{"compound": "K₃Zn₂F₉", "space_group": "P3̄m1", "method": "DFT (r2SCAN)", "interband ε2 (3 eV)": 0.80, "interband ε2 (5 eV)": 0.28}